Relaxed structures from a DFT study of these cases:
- Fe on In's site with added H near the interface of amorphous HfO2 on amorphous In2O3
- Fe on In's site near the interface of amorphous HfO2 on amorphous In2O3

They can include metastable forms and reference structures, such as a clean host or a free molecule. Learned potentials proposed many of the starting structures, and made any amorphous part.

A periodic cell (FeHf40In51O158, charge +1, net moment 4 μB), relaxed in r2SCAN:
250
Lattice="11 0 0 0 11 0 0 0 26.2338" pbc="T T T"
O 10.91 9.507 0.028
Hf 5.399 5.484 0.185
O 9.532 7.193 0.279
Hf 7.754 8.211 0.255
O 5.852 9.503 0.252
O 10.994 4.59 0.419
O 1.128 0.856 0.545
In 9.84 0.246 0.59
O 3.811 6.543 0.611
O 7.747 0.891 0.724
In 1.731 5.779 0.754
O 2.754 3.729 0.978
O 2.832 9.706 1.123
In 5.769 0.38 1.394
In 0.808 2.917 1.375
In 4.387 8.362 1.485
O 3.825 1.312 1.592
O 8.7 9.427 1.713
O 9.955 1.988 1.828
O 6.617 7.492 1.889
In 7.992 2.873 2.001
O 5.592 4.715 1.997
In 10.681 8.437 1.979
O 1.441 7.375 2.193
In 2.177 0.189 2.453
O 6.142 2.094 2.613
In 4.234 3.128 2.675
O 8.351 4.746 2.935
O 1.078 4.868 2.889
O 0.243 10.27 3.147
O 5.673 10.201 3.246
O 1.429 2.016 3.266
In 6.635 5.908 3.372
O 4.241 7.577 3.446
In 7.458 9.031 3.373
In 10.196 5.389 3.647
O 9.831 7.487 3.723
In 10.352 1.403 3.842
In 2.386 6.523 3.846
O 8.314 1.954 4.045
O 3.542 4.536 4.173
In 6.419 0.947 4.539
O 2.752 10.626 4.497
O 4.433 2.011 4.632
O 10.457 3.436 4.646
In 1.593 3.667 4.667
O 7.084 7.472 4.718
In 4.283 9.114 4.895
O 7.898 10.336 4.971
In 0.895 9.713 5.14
O 6.544 4.871 5.285
O 2.291 8.119 5.346
In 8.435 3.531 5.517
O 1.303 5.626 5.61
O 10.726 0.544 5.693
In 9.001 7.547 5.724
In 4.856 3.723 5.783
O 9.317 5.509 5.782
In 3.287 0.931 6.128
O 6.83 2.317 6.219
O 5.164 10.72 6.219
O 1.9 2.631 6.453
O 10.375 8.958 6.457
O 4.718 7.968 6.684
In 9.003 10.629 6.657
In 6.179 6.392 6.776
In 2.758 6.748 6.994
In 10.828 5.037 7.234
O 4.372 5.276 7.156
O 7.573 7.923 7.338
O 4.302 2.395 7.443
O 9.688 3.13 7.394
In 0.385 1.608 7.495
O 1.957 10.942 7.514
In 6.07 1.394 7.878
In 5.746 9.359 7.956
O 1.743 5.084 8.177
O 7.461 10.788 8.206
O 10.322 6.76 8.316
O 10.21 0.097 8.362
O 7.355 5.276 8.54
O 1.884 7.798 8.524
In 0.284 9.064 8.542
In 2.989 3.53 8.55
O 4.731 0.019 9.029
In 8.432 7.125 9.099
O 1.506 2.139 9.346
In 8.677 3.541 9.297
O 5.778 7.863 9.444
In 2.602 0.257 9.567
O 6.654 2.501 9.566
O 9.502 8.928 9.719
O 10.491 4.439 9.761
In 1.183 6.15 9.866
In 6.009 4.681 10.047
In 8.801 10.931 9.955
O 4.072 4.175 10.182
O 1.279 9.905 10.392
O 9.323 1.908 10.614
In 5.499 0.862 10.843
In 0.303 2.932 11.024
O 2.919 7.024 11.021
O 6.39 9.831 11.047
O 7.882 7.346 11.141
Fe 5.96 8.077 11.177
O 3.517 1.109 11.312
O 7.708 4.385 11.317
O 0.244 7.1 11.441
O 1.608 4.607 11.551
O 5.623 6.22 11.575
In 9.621 8.328 11.829
In 1.882 8.559 11.871
In 3.627 5.354 11.984
O 8.942 10.338 12.003
O 6.758 1.162 12.372
In 8.213 2.671 12.411
O 0.869 1.612 12.729
O 10.145 3.71 12.827
In 7.546 5.969 12.752
In 0.122 5.524 12.917
In 2.948 2.235 13.001
O 4.432 3.67 13.087
O 5.898 8.424 13.052
In 7.103 10.23 13.203
O 0.195 9.074 13.265
O 9.386 6.859 13.431
In 10.335 10.959 13.431
O 3.169 9.017 13.459
O 9.203 1.606 13.993
O 3.907 6.052 14.114
O 7.136 3.439 14.168
O 1.543 3.945 14.214
O 3.611 0.988 14.545
Hf 0.081 2.658 14.569
O 6.589 5.981 14.566
O 8.774 9.411 14.581
O 0.711 6.425 14.723
Hf 4.508 8.023 14.673
In 2.22 10.387 14.736
Hf 5.346 4.257 14.823
O 6.836 0.331 15.088
O 0.489 0.543 15.131
Hf 10.395 8.014 15.121
Hf 2.373 5.491 15.499
Hf 7.906 2.19 15.613
O 9.632 3.629 15.638
O 6.218 8.433 15.696
O 1.178 8.822 15.685
O 3.543 3.838 15.903
O 3.841 9.723 16.017
Hf 4.875 0.599 16.165
O 9.147 6.507 16.235
O 5.863 2.578 16.254
O 3.336 7.178 16.277
Hf 8.029 10.039 16.448
Hf 7.102 6.814 16.453
O 9.112 0.784 16.556
O 0.858 2.47 16.579
O 5.664 5.328 16.715
O 9.957 9.236 16.848
Hf 9.355 4.725 17.287
Hf 0.08 0.786 17.375
O 1.732 5.068 17.361
Hf 2.262 8.524 17.358
O 6.22 10.704 17.441
O 8.011 3.208 17.475
O 3.61 1.14 17.591
Hf 2.542 3.116 17.635
O 7.716 8.351 17.729
O 1.46 10.388 17.868
Hf 6.223 3.971 18.019
O 0.662 7.484 18.125
O 7.62 5.603 18.252
O 4.378 3.406 18.535
O 10.591 4.456 18.772
Hf 9.92 8.604 18.819
O 8.476 10.337 18.781
O 1.474 1.662 18.928
O 10.056 1.552 19.006
Hf 6.548 9.654 19.101
O 3.155 9.017 19.185
Hf 2.898 0.127 19.365
Hf 1.2 5.824 19.368
O 5.807 7.823 19.41
O 2.109 3.881 19.614
O 3.141 6.255 19.591
O 9.027 7.197 19.887
O 4.946 10.71 19.88
Hf 0.217 2.921 20.115
O 6.094 4.468 20.086
Hf 7.111 6.396 20.248
O 10.491 9.884 20.246
Hf 8.928 0.571 20.396
Hf 4.066 3.635 20.503
Hf 4.014 7.65 20.548
O 7.189 1.772 20.555
O 0.486 7.408 20.659
O 3.639 1.672 20.774
O 7.178 10.207 21.03
O 0.281 4.904 21.173
O 1.924 10.71 21.197
O 9.566 2.467 21.309
O 8.422 5.114 21.278
Hf 5.615 0.744 21.517
O 5.47 6.657 21.594
Hf 7.447 3.455 21.805
Hf 9.875 6.521 21.847
Hf 0.84 9.076 21.754
O 3.19 4.702 21.948
O 1.074 2.448 21.971
O 7.806 7.567 21.993
O 5.364 2.826 22.123
O 2.763 8.001 22.088
O 9.313 0.103 22.342
O 10.005 8.512 22.654
O 4.254 10.881 22.706
Hf 2.474 1.039 22.803
Hf 8.039 9.545 22.877
Hf 1.301 4.43 23.011
O 6.481 4.747 23.202
Hf 10.229 1.757 23.253
O 0.545 6.409 23.266
O 6.774 0.284 23.476
O 8.205 2.722 23.466
Hf 6.592 6.749 23.463
Hf 4.435 4.372 23.563
O 6.189 8.782 23.666
O 0.811 0.556 23.784
O 2.982 2.799 23.793
O 1.164 8.991 23.849
O 9.066 6.287 23.911
O 10.739 3.629 23.997
Hf 2.647 7.283 24.068
O 4.658 6.359 24.154
O 2.528 5.217 24.432
Hf 5.051 10.284 24.526
Hf 10.472 7.865 24.711
O 3.153 0.41 24.839
O 8.602 9.043 24.812
O 3.55 8.893 24.925
O 9.361 1.085 24.98
Hf 7.438 1.761 25.082
In 9.418 4.741 25.321
O 4.968 3.815 25.456
O 5.5 1.108 25.56
O 6.866 6.588 25.579
O 1.285 7.334 25.633
Hf 1.817 10.076 25.574
In 3.528 2.217 25.866
O 7.887 3.552 26.135

A periodic cell (FeHf40In51O158, charge +3, net moment 4 μB), relaxed in r2SCAN:
250
Lattice="11 0 0 0 11 0 0 0 26.2338" pbc="T T T"
O 10.905 9.509 0.034
Hf 5.374 5.485 0.167
O 9.525 7.197 0.303
Hf 7.743 8.212 0.284
O 5.845 9.501 0.259
O 1.11 0.87 0.547
O 10.962 4.584 0.476
In 9.818 0.234 0.645
O 3.789 6.551 0.592
O 7.735 0.892 0.757
In 1.722 5.76 0.804
O 2.738 3.736 0.998
O 2.817 9.748 1.132
In 5.752 0.385 1.416
In 0.793 2.892 1.358
In 4.35 8.37 1.463
O 3.819 1.344 1.623
O 8.7 9.425 1.737
O 9.936 1.983 1.89
O 6.604 7.518 1.915
In 7.972 2.865 2.007
O 5.578 4.709 1.981
In 10.698 8.446 1.98
O 1.471 7.402 2.183
In 2.159 0.22 2.47
O 6.146 2.08 2.669
In 4.259 3.143 2.728
O 8.374 4.788 2.781
O 1.101 4.9 2.937
O 0.227 10.299 3.132
O 1.394 2.043 3.277
In 6.671 5.891 3.316
O 5.647 10.223 3.258
O 4.212 7.619 3.438
In 7.426 9.074 3.385
In 10.171 5.363 3.582
O 9.948 7.491 3.75
In 10.328 1.478 3.919
In 2.378 6.575 3.866
O 8.301 2.075 4.133
O 3.597 4.564 4.248
O 2.697 10.691 4.528
In 6.403 0.973 4.608
O 4.414 2.043 4.702
In 1.671 3.666 4.655
O 7.159 7.447 4.685
O 10.517 3.503 4.808
In 4.227 9.176 4.847
O 7.927 10.395 4.952
In 0.846 9.747 5.109
O 6.524 4.87 5.247
O 2.258 8.174 5.386
O 1.431 5.659 5.636
O 10.674 0.565 5.739
In 8.381 3.542 5.653
O 9.245 5.537 5.655
In 9.123 7.588 5.712
In 4.893 3.72 5.893
In 3.288 0.927 6.197
O 5.146 10.697 6.154
O 6.771 2.312 6.342
O 1.879 2.654 6.495
In 6.287 6.569 6.533
O 10.443 8.994 6.529
O 4.683 7.957 6.603
In 8.949 10.572 6.721
In 10.849 4.996 6.941
In 2.751 6.82 7.053
O 7.639 8.169 7.225
O 4.536 5.336 7.367
In 0.336 1.659 7.518
O 4.25 2.404 7.534
O 9.686 3.25 7.528
O 1.931 10.972 7.624
In 5.682 9.384 7.913
In 6.044 1.414 8.089
O 1.659 5.096 8.177
O 10.159 6.575 8.188
O 7.467 10.817 8.316
O 10.189 0.16 8.387
O 7.471 5.481 8.355
In 2.864 3.529 8.566
In 0.518 9.391 8.554
O 1.807 7.765 8.652
O 4.742 10.96 8.939
In 8.373 7.347 9.036
O 5.802 7.669 9.212
In 5.666 5.279 9.307
O 1.448 2.177 9.391
O 6.551 2.979 9.354
In 8.587 3.784 9.403
In 2.846 0.415 9.662
In 0.672 6.161 9.659
O 9.682 8.956 9.741
In 8.839 0.011 10.001
O 4.122 4.196 10.148
O 10.338 4.591 10.218
O 1.458 10.095 10.412
O 9.357 1.986 10.591
Fe 5.49 7.849 11.044
In 0.321 2.903 11.083
O 7.792 7.47 11.109
In 5.404 2.643 11.152
O 3.622 1.544 11.274
O 3.652 7.5 11.337
O 7.564 4.265 11.38
O 5.64 6.059 11.398
O 0.476 7.198 11.43
O 5.657 9.516 11.371
O 1.69 4.721 11.54
In 9.633 8.325 11.814
In 1.965 8.673 11.788
O 6.779 1.319 11.933
In 3.623 5.417 11.949
O 8.729 10.3 12.019
In 8.348 2.672 12.441
In 7.568 5.954 12.582
O 0.86 1.569 12.762
In 0.151 5.539 12.831
O 10.219 3.696 12.93
In 6.752 10.503 12.921
O 4.548 3.637 12.965
In 2.875 2.269 13.101
O 0.217 9.088 13.208
O 9.428 6.8 13.322
O 3.094 9.055 13.51
In 10.144 10.802 13.575
O 6.075 8.56 13.77
O 9.209 1.56 14.016
O 3.821 6.048 14.063
O 7.132 3.28 14.198
O 1.639 3.816 14.195
O 6.599 5.885 14.426
O 3.629 0.928 14.531
Hf 0.09 2.592 14.579
O 8.935 9.303 14.644
O 0.73 6.317 14.708
Hf 4.243 8.007 14.719
Hf 5.41 4.167 14.807
In 2.147 10.415 14.769
O 6.856 0.272 14.964
O 0.431 0.503 15.179
Hf 10.419 7.904 15.167
O 6.308 8.438 15.25
Hf 2.371 5.378 15.496
Hf 7.916 2.088 15.662
O 9.621 3.495 15.697
O 1.156 8.802 15.72
O 3.596 3.762 15.866
O 3.811 9.649 16.069
Hf 4.88 0.589 16.178
O 9.139 6.338 16.151
O 5.867 2.5 16.266
Hf 7.153 6.667 16.311
O 3.309 7.092 16.317
Hf 8.069 9.936 16.41
O 9.143 0.662 16.58
O 0.904 2.442 16.579
O 5.708 5.243 16.63
O 9.814 8.861 16.957
Hf 9.348 4.628 17.321
Hf 0.095 0.801 17.424
O 1.774 4.986 17.366
O 7.165 8.322 17.406
Hf 2.288 8.508 17.401
O 6.29 10.78 17.387
O 8.001 3.112 17.535
O 3.554 1.056 17.567
Hf 2.568 3.054 17.66
Hf 6.237 3.929 18.031
O 1.308 10.277 17.989
O 0.766 7.384 18.119
O 7.621 5.576 18.185
O 4.408 3.328 18.537
O 10.617 4.412 18.776
O 8.502 10.114 18.781
O 1.475 1.627 18.943
O 10.033 1.524 19.013
Hf 10.162 8.571 18.98
Hf 6.519 9.644 19.055
O 3.192 8.998 19.201
Hf 2.899 0.098 19.426
Hf 1.25 5.761 19.372
O 5.819 7.845 19.521
O 2.135 3.832 19.619
O 3.179 6.22 19.612
O 8.974 7.256 19.802
O 4.963 10.744 19.84
Hf 0.214 2.89 20.145
O 6.108 4.464 20.062
Hf 7.111 6.392 20.263
Hf 8.921 0.502 20.408
O 10.516 9.957 20.376
Hf 4.091 3.611 20.514
O 7.201 1.756 20.558
O 0.429 7.469 20.6
Hf 4.027 7.609 20.61
O 3.63 1.649 20.792
O 7.174 10.191 21.01
O 0.307 4.905 21.158
O 8.452 5.101 21.248
O 1.959 10.672 21.23
O 9.573 2.432 21.318
Hf 5.634 0.727 21.524
O 5.467 6.594 21.628
Hf 7.476 3.436 21.808
Hf 0.859 9.074 21.839
O 3.196 4.672 21.94
Hf 9.871 6.518 21.872
O 1.077 2.434 21.985
O 7.816 7.529 21.994
O 5.381 2.817 22.108
O 2.741 7.962 22.12
O 9.26 0.109 22.374
O 9.997 8.504 22.681
O 4.259 10.865 22.707
Hf 2.496 1.042 22.823
Hf 8.017 9.531 22.891
Hf 1.306 4.419 23.015
O 6.508 4.727 23.204
O 0.531 6.403 23.237
Hf 10.228 1.734 23.277
O 6.762 0.264 23.479
O 8.213 2.694 23.47
Hf 6.618 6.724 23.496
Hf 4.449 4.365 23.556
O 6.171 8.758 23.653
O 0.818 0.515 23.773
O 2.993 2.797 23.8
O 9.058 6.268 23.922
O 1.164 8.963 23.901
O 10.746 3.617 24.01
Hf 2.646 7.269 24.127
O 4.682 6.335 24.194
O 2.538 5.207 24.414
Hf 5.051 10.274 24.538
Hf 10.454 7.857 24.744
O 3.16 0.424 24.845
O 8.575 9.026 24.823
O 9.371 1.075 25.015
O 3.538 8.895 24.961
Hf 7.444 1.748 25.099
In 9.415 4.723 25.343
O 4.97 3.803 25.448
O 5.504 1.098 25.577
O 6.876 6.575 25.608
O 1.246 7.26 25.641
Hf 1.804 10.114 25.585
In 3.541 2.23 25.887
O 7.881 3.529 26.131

A periodic cell (FeHf40In51O158, charge +4, net moment 1 μB), relaxed in r2SCAN:
250
Lattice="11 0 0 0 11 0 0 0 26.2338" pbc="T T T"
O 10.906 9.521 0.026
Hf 5.375 5.476 0.156
O 9.53 7.212 0.314
Hf 7.745 8.218 0.287
O 5.843 9.498 0.272
O 1.115 0.884 0.537
O 10.95 4.6 0.492
O 3.791 6.54 0.596
In 9.812 0.237 0.651
O 7.734 0.907 0.763
In 1.722 5.765 0.8
O 2.74 3.743 0.991
O 2.809 9.765 1.121
In 0.795 2.895 1.328
In 5.759 0.389 1.421
In 4.324 8.376 1.425
O 3.833 1.357 1.627
O 8.704 9.448 1.734
O 9.943 1.994 1.886
O 6.645 7.525 1.939
In 7.981 2.868 2.003
O 5.6 4.709 1.973
In 10.699 8.452 1.958
O 1.478 7.422 2.177
In 2.163 0.235 2.454
O 6.165 2.084 2.69
In 4.281 3.152 2.723
O 8.38 4.766 2.837
O 1.118 4.928 2.94
O 0.221 10.318 3.113
O 1.406 2.063 3.261
In 6.676 5.896 3.317
O 5.664 10.24 3.274
O 4.222 7.626 3.408
In 7.431 9.072 3.379
In 10.185 5.391 3.576
O 9.95 7.517 3.748
In 2.396 6.585 3.848
In 10.364 1.501 3.908
O 8.333 2.045 4.156
O 3.633 4.566 4.246
O 2.693 10.691 4.509
In 6.421 0.97 4.607
In 1.705 3.679 4.63
O 4.425 2.036 4.708
O 7.15 7.455 4.713
O 10.544 3.539 4.823
In 4.224 9.177 4.814
O 7.914 10.354 4.997
In 0.835 9.724 5.065
O 6.528 4.85 5.238
O 2.264 8.185 5.374
In 8.388 3.559 5.624
O 1.483 5.666 5.631
O 10.741 0.586 5.728
O 9.244 5.566 5.666
In 9.091 7.621 5.698
In 4.906 3.692 5.909
O 5.137 10.694 6.136
In 3.28 0.931 6.166
O 6.78 2.313 6.351
O 1.918 2.68 6.478
In 6.276 6.511 6.541
O 10.414 9.016 6.518
O 4.688 7.927 6.579
In 9.013 10.666 6.695
In 10.889 4.98 6.89
In 2.759 6.83 7.048
O 7.543 8.112 7.317
O 4.585 5.275 7.421
In 0.391 1.695 7.518
O 9.707 3.251 7.512
O 4.253 2.347 7.577
O 1.978 10.994 7.639
In 5.741 9.404 7.787
In 6.062 1.391 8.098
O 10.271 6.568 8.134
O 1.693 5.094 8.174
O 7.518 10.825 8.285
O 10.236 0.211 8.382
O 7.49 5.477 8.372
In 0.562 9.42 8.537
In 2.919 3.555 8.579
O 1.825 7.779 8.64
In 8.546 7.296 8.987
O 4.83 10.877 8.995
O 5.457 7.662 9.214
O 1.484 2.21 9.396
O 6.576 2.95 9.366
In 8.611 3.75 9.363
In 5.759 5.16 9.385
In 2.902 0.432 9.633
In 0.724 6.144 9.668
O 9.746 8.994 9.711
In 8.882 0.014 9.983
O 4.16 4.195 10.214
O 10.299 4.609 10.22
O 1.497 10.13 10.397
O 9.328 2.006 10.603
Fe 5.047 7.888 10.812
O 8.021 7.276 10.976
In 0.315 2.917 11.075
O 3.407 7.411 11.148
In 5.438 2.624 11.214
O 3.657 1.523 11.28
O 7.331 4.277 11.422
O 5.525 6.295 11.442
O 0.461 7.192 11.43
O 1.646 4.734 11.505
O 5.587 9.228 11.516
In 9.639 8.309 11.788
In 1.865 8.729 11.819
O 6.79 1.256 11.966
In 3.576 5.362 11.996
O 8.727 10.267 11.997
In 8.316 2.722 12.449
In 7.483 6.049 12.568
O 0.845 1.577 12.74
In 0.094 5.553 12.831
O 10.188 3.705 12.917
O 4.527 3.621 12.995
In 6.854 10.492 13.032
In 2.869 2.228 13.107
O 0.207 9.104 13.202
O 9.386 6.838 13.361
O 3.114 8.999 13.476
In 10.147 10.82 13.572
O 6.114 8.592 13.82
O 9.193 1.568 14.003
O 3.771 6.066 14.04
O 7.126 3.289 14.215
O 1.632 3.812 14.169
O 6.533 5.924 14.428
O 3.632 0.895 14.527
Hf 0.085 2.595 14.576
O 8.924 9.348 14.646
O 0.697 6.306 14.706
Hf 4.266 7.991 14.736
Hf 5.402 4.162 14.834
In 2.157 10.378 14.771
O 6.865 0.29 15.011
O 0.45 0.506 15.157
Hf 10.389 7.902 15.169
O 6.336 8.475 15.294
Hf 2.345 5.378 15.494
Hf 7.924 2.098 15.678
O 9.621 3.502 15.695
O 1.15 8.782 15.709
O 3.583 3.768 15.861
O 3.814 9.632 16.056
Hf 4.88 0.589 16.195
O 9.126 6.34 16.155
O 5.865 2.5 16.278
Hf 7.148 6.672 16.336
O 3.312 7.08 16.313
Hf 8.07 9.945 16.445
O 9.155 0.671 16.58
O 0.905 2.445 16.568
O 5.712 5.235 16.644
O 9.806 8.854 16.955
Hf 9.348 4.63 17.329
Hf 0.103 0.805 17.425
O 1.759 4.986 17.363
O 7.17 8.315 17.436
Hf 2.278 8.495 17.406
O 6.277 10.77 17.406
O 8.007 3.112 17.545
O 3.552 1.056 17.568
Hf 2.562 3.058 17.665
O 1.314 10.275 17.971
Hf 6.242 3.924 18.05
O 0.755 7.381 18.119
O 7.622 5.573 18.194
O 4.404 3.334 18.535
O 10.614 4.411 18.782
O 8.498 10.12 18.774
O 1.475 1.627 18.938
O 10.037 1.52 19.014
Hf 10.153 8.567 18.985
Hf 6.514 9.638 19.076
O 3.184 8.994 19.198
Hf 2.897 0.092 19.431
Hf 1.243 5.76 19.381
O 5.81 7.84 19.53
O 2.131 3.832 19.62
O 3.171 6.222 19.605
O 8.963 7.26 19.809
O 4.956 10.737 19.851
O 6.103 4.463 20.072
Hf 0.212 2.888 20.151
Hf 7.105 6.392 20.277
Hf 8.921 0.505 20.41
O 10.514 9.955 20.372
Hf 4.086 3.609 20.516
O 7.198 1.758 20.556
O 0.422 7.466 20.599
Hf 4.02 7.604 20.613
O 3.627 1.648 20.794
O 7.178 10.192 21.013
O 0.305 4.902 21.163
O 1.954 10.672 21.23
O 9.57 2.43 21.321
O 8.452 5.099 21.251
Hf 5.633 0.729 21.529
O 5.46 6.595 21.638
Hf 7.476 3.436 21.812
Hf 0.856 9.072 21.837
O 3.194 4.675 21.938
Hf 9.868 6.516 21.878
O 1.074 2.431 21.988
O 7.812 7.528 22.001
O 5.379 2.817 22.111
O 2.734 7.961 22.121
O 9.264 0.108 22.375
O 9.995 8.504 22.681
O 4.258 10.861 22.707
Hf 2.498 1.044 22.823
Hf 8.018 9.532 22.895
Hf 1.307 4.417 23.019
O 6.51 4.729 23.207
O 0.527 6.401 23.241
Hf 10.228 1.732 23.282
O 6.76 0.269 23.477
O 8.218 2.7 23.476
Hf 6.618 6.726 23.505
Hf 4.449 4.367 23.552
O 6.173 8.761 23.662
O 0.823 0.514 23.783
O 2.989 2.801 23.796
O 9.055 6.27 23.93
O 1.163 8.963 23.897
O 10.754 3.612 24.022
Hf 2.645 7.271 24.127
O 4.684 6.333 24.206
O 2.54 5.21 24.414
Hf 5.051 10.278 24.537
Hf 10.454 7.86 24.744
O 3.167 0.43 24.84
O 8.578 9.03 24.825
O 9.367 1.075 25.019
O 3.538 8.896 24.968
Hf 7.442 1.754 25.099
In 9.416 4.718 25.337
O 4.978 3.793 25.439
O 5.508 1.092 25.582
O 6.875 6.581 25.62
O 1.245 7.262 25.641
Hf 1.797 10.128 25.568
In 3.545 2.233 25.884
O 7.88 3.536 26.135

A periodic cell (FeHf40In51O158, charge +2, net moment 5 μB), relaxed in r2SCAN:
250
Lattice="11 0 0 0 11 0 0 0 26.2338" pbc="T T T"
O 10.89 9.495 0.032
Hf 5.409 5.447 0.146
O 9.522 7.178 0.281
Hf 7.749 8.203 0.262
O 5.83 9.487 0.282
O 10.978 4.563 0.446
In 9.824 0.231 0.619
O 1.107 0.837 0.561
O 3.819 6.484 0.617
In 1.74 5.737 0.698
O 7.727 0.896 0.767
O 2.75 3.689 0.965
O 2.809 9.691 1.126
In 5.759 0.348 1.432
In 0.8 2.877 1.369
In 4.348 8.324 1.446
O 3.826 1.289 1.619
O 8.696 9.409 1.741
O 9.941 1.963 1.893
O 6.626 7.494 1.909
In 7.972 2.84 1.996
O 5.648 4.669 1.954
In 10.694 8.403 1.957
O 1.451 7.321 2.152
In 2.173 0.155 2.473
In 4.263 3.12 2.621
O 6.14 2.061 2.697
O 8.409 4.734 2.803
O 1.119 4.811 2.908
O 0.248 10.235 3.149
O 1.422 1.974 3.266
In 6.716 5.87 3.306
O 5.672 10.205 3.332
O 4.214 7.57 3.422
In 7.44 9.024 3.397
In 10.215 5.312 3.594
O 9.944 7.436 3.727
In 2.382 6.509 3.822
In 10.36 1.413 3.905
O 8.32 1.991 4.147
O 3.627 4.454 4.137
O 2.752 10.589 4.544
In 6.441 0.923 4.601
In 1.698 3.587 4.641
O 7.15 7.405 4.702
O 4.44 1.887 4.792
O 10.544 3.43 4.787
In 4.257 9.051 4.913
O 7.91 10.332 5.016
In 0.878 9.671 5.121
O 6.581 4.789 5.203
O 2.281 8.083 5.385
In 8.416 3.481 5.636
O 1.451 5.567 5.586
O 10.764 0.537 5.735
In 4.914 3.647 5.741
O 9.285 5.479 5.67
In 9.1 7.535 5.689
In 3.288 0.809 6.248
O 6.708 2.277 6.34
O 5.114 10.539 6.412
O 2.042 2.602 6.471
O 10.421 8.95 6.502
O 4.722 7.724 6.61
In 6.302 6.309 6.663
In 9.035 10.578 6.717
In 10.9 4.93 6.963
In 2.754 6.7 7.042
O 4.406 5.008 7.228
O 7.625 7.973 7.266
In 0.436 1.659 7.529
O 9.709 3.17 7.457
O 1.925 10.883 7.642
In 5.804 9.123 7.935
In 6.091 1.224 8.052
O 4.086 1.781 8.087
O 10.338 6.567 8.123
O 1.72 5.023 8.171
O 7.491 10.666 8.3
O 10.211 0.195 8.377
O 7.449 5.37 8.359
In 3.127 3.597 8.559
O 1.846 7.723 8.613
In 0.578 9.366 8.592
In 8.607 7.235 8.974
O 1.502 2.267 9.339
In 8.595 3.637 9.326
O 6.739 2.607 9.389
O 5.7 7.625 9.389
O 4.854 10.486 9.428
In 2.856 0.517 9.648
In 0.809 6.104 9.707
O 9.72 8.98 9.719
In 6.05 5.566 9.882
O 10.335 4.53 10.046
In 8.865 10.995 10
O 4.361 4.339 10.152
O 1.494 10.135 10.406
O 9.377 1.952 10.632
O 5.236 10.023 10.778
In 0.342 2.939 11.033
O 8.078 7.088 10.951
In 5.44 2.686 11.118
O 3.633 1.646 11.233
O 3.318 7.41 11.243
Fe 5.075 8.12 11.199
O 7.379 4.302 11.294
O 0.378 7.188 11.419
O 1.678 4.766 11.468
O 5.602 6.282 11.805
In 9.567 8.29 11.8
In 1.823 8.714 11.861
O 6.735 1.383 12.049
In 3.618 5.446 12.008
O 8.587 10.24 11.997
In 8.311 2.745 12.4
O 0.898 1.701 12.726
In 7.545 5.987 12.689
O 10.157 3.765 12.855
In 0.148 5.571 12.866
In 6.612 10.562 12.929
O 4.526 3.672 12.985
O 5.657 8.758 13.015
In 2.887 2.33 13.092
O 0.072 9.12 13.206
O 9.398 6.833 13.4
O 3.01 9.068 13.525
In 9.939 10.78 13.645
O 9.173 1.633 13.971
O 7.106 3.417 14.149
O 3.927 6.053 14.135
O 1.569 3.944 14.173
O 3.583 1 14.536
Hf 0.068 2.637 14.532
O 6.674 5.967 14.565
O 0.722 6.416 14.696
Hf 4.43 8.122 14.69
O 8.774 9.278 14.67
Hf 5.367 4.306 14.82
In 2.113 10.452 14.756
O 6.78 0.348 14.986
O 0.357 0.527 15.097
Hf 10.371 7.957 15.168
Hf 2.37 5.493 15.498
Hf 7.865 2.204 15.614
O 9.612 3.604 15.643
O 6.148 8.412 15.709
O 1.118 8.828 15.683
O 3.542 3.831 15.86
O 3.783 9.756 16.016
Hf 4.839 0.62 16.159
O 5.842 2.59 16.254
O 9.161 6.512 16.258
O 3.284 7.2 16.272
Hf 7.08 6.815 16.433
Hf 7.979 10.014 16.424
O 9.044 0.769 16.515
O 0.861 2.423 16.534
O 5.639 5.338 16.695
O 9.955 9.314 16.906
Hf 9.332 4.712 17.284
O 1.714 5.052 17.348
Hf 0.021 0.762 17.361
Hf 2.209 8.533 17.357
O 6.188 10.703 17.402
O 7.98 3.205 17.482
O 3.588 1.157 17.59
Hf 2.51 3.103 17.622
O 7.704 8.356 17.712
O 1.45 10.41 17.841
Hf 6.194 3.98 18.016
O 0.623 7.476 18.117
O 7.59 5.607 18.238
O 4.343 3.43 18.52
O 10.571 4.442 18.763
Hf 9.88 8.611 18.825
O 8.421 10.346 18.798
O 1.435 1.663 18.915
O 10.014 1.546 18.993
Hf 6.508 9.666 19.09
O 3.116 9.018 19.185
Hf 2.862 0.132 19.358
Hf 1.172 5.817 19.364
O 5.786 7.829 19.408
O 2.077 3.873 19.609
O 3.115 6.242 19.59
O 8.996 7.186 19.889
O 4.914 10.728 19.858
Hf 0.186 2.912 20.112
O 6.067 4.468 20.079
Hf 7.086 6.394 20.242
O 10.463 9.889 20.246
Hf 8.892 0.571 20.401
Hf 4.029 3.643 20.491
Hf 3.987 7.646 20.537
O 7.158 1.771 20.561
O 0.461 7.403 20.652
O 3.608 1.677 20.767
O 7.127 10.204 21.04
O 0.251 4.897 21.169
O 1.896 10.71 21.193
O 9.54 2.46 21.311
O 8.391 5.11 21.281
Hf 5.577 0.747 21.507
O 5.443 6.653 21.593
Hf 0.815 9.07 21.746
Hf 7.42 3.451 21.81
Hf 9.85 6.515 21.841
O 1.042 2.441 21.975
O 3.157 4.7 21.951
O 7.78 7.565 21.997
O 5.332 2.831 22.117
O 2.744 8 22.08
O 9.28 0.099 22.35
O 9.983 8.507 22.651
O 4.232 10.877 22.709
Hf 2.442 1.032 22.8
Hf 8.008 9.54 22.88
Hf 1.272 4.421 23.011
O 6.461 4.737 23.212
Hf 10.201 1.748 23.261
O 0.532 6.406 23.257
O 6.748 0.275 23.498
O 8.174 2.698 23.468
Hf 6.566 6.743 23.455
Hf 4.412 4.352 23.55
O 6.164 8.771 23.682
O 0.787 0.551 23.794
O 2.96 2.785 23.79
O 1.147 8.986 23.842
O 9.059 6.279 23.915
O 10.712 3.623 24.006
Hf 2.627 7.272 24.052
O 4.636 6.337 24.159
O 2.496 5.204 24.447
Hf 5.03 10.276 24.528
Hf 10.453 7.855 24.699
O 3.132 0.393 24.842
O 8.584 9.037 24.817
O 3.531 8.872 24.936
O 9.341 1.079 25.007
Hf 7.419 1.744 25.086
In 9.401 4.737 25.338
O 4.958 3.776 25.435
O 5.485 1.081 25.594
O 6.857 6.588 25.579
O 1.269 7.328 25.624
Hf 1.792 10.06 25.569
In 3.521 2.188 25.857
O 7.863 3.54 26.131
